DFT results

PBEsol predicts that hexagonal Ta4SnC2As (space group P-6m2, hexagonal) (+2.4% (0001) biaxial strain) has a density of states within about 0.2 eV of the Fermi level of 0.351 states/eV per atom, an energy relative to the unstrained cell of 11.29 meV/atom and a mean in-plane stress, positive in tension of 5.437 GPa.